{"formula": "rhombohedral In2Al2PBi3", "sg": "R3m", "xc": "PET-OMAD-S (machine-learned potential)", "remark": "without LO-TO splitting", "highest Γ-point phonon frequency [cm⁻¹]": 393}